Calculations on ordered Sr0.5Ca0.5O2 [No. 5] (+3% biaxial strain in (001), no Poisson relaxation) with DFT (PBEsol) yield a ΔE vs. the undeformed cell of 13.34 meV atom⁻¹ and an average in-plane normal stress (+ tensile, − compressive) of 5.267 GPa.
With DFT (PBEsol), we obtain for Li2BaP2 [I4/mmm] a heat of formation of -0.88 eV atom⁻¹.
With PET-OMAD-S (machine-learned potential), we obtain for NbW3 [Fm-3m] a heat of formation of -0.04 eV atom⁻¹.
With PET-OMat-S (machine-learned potential), we obtain for LaMn2Ge2N [Cmmm] a bulk modulus B_0 of 93 GPa.
Calculations on TiRuIr6 [No. 123] with DFT (r2SCAN) yield a theoretical energy gap of 0.00 eV.
With hybrid DFT (HSE06), we obtain for ZnSbAs [No. 156] (fixed HgSbAs cell) (remark: without LO-TO splitting) an ω_max(Γ) of 182 cm-1.
Calculations on ordered Al0.75Ga0.25P0.5As0.5 [No. 25] with DFT (r2SCAN) yield a volume per atom of 21.6 Å³ per atom.
With BEEF-vdW, we obtain for CuInSn [No. 129] a lowest optical phonon frequency at Γ (imaginary shown as negative) of 54.25 cm-1.
Calculations on Sr2CuGe [No. 38] with OFR2 (remark: doubtful: it includes the strain energy of another functional's geometry) yield a heat of formation of -0.36 eV atom⁻¹.
With rVV10, we obtain for Hf3S3Se2Te [P3m1] a heat of formation of -1.39 eV atom⁻¹.
With SevenNet-0 (machine-learned potential), we obtain for ordered Ta0.6Nb0.4N [No. 187] a heat of formation of -1.01 eV atom⁻¹.
With hybrid DFT (HSE06), we obtain for Li2CdSnSe2Te2 [No. 5] a theoretical minimum vertical band gap of 1.862 eV and a harmonic mean of the directional hole effective masses of 0.483 m_0.